Computed values

We ran r²SCAN on the (110) BeZnSi₂P₄ surface [I-4] (terminated by ZnSiP₂ over BeSiP₂, from the bulk band edges) and found that its ionization potential is 5.7 eV.
We ran HSE06 on the (102) Cu₂InBSe₄ surface [I-4] (terminated by Se over Cu₂InBSe₂, from the bulk band edges) and found that its electron affinity is 4.0 eV.
When the (11-1) surface of Ca5(BO3)3F [Cm] (ending in Ca over O, from the bulk band edges) is calculated with r²SCAN, the electron affinity is -0.1 eV.
When K on Ba's site in Ba2GeTe2Se2 [P21/m] (site 2e at 0.23 0.25 0.56, in the growth that favours it most) is calculated with r2SCAN+rVV10 with HSE06 band edges (remark: further charges may be stable), the formation energy with Fermi level at valence band top (charge -1) is 0.74 eV.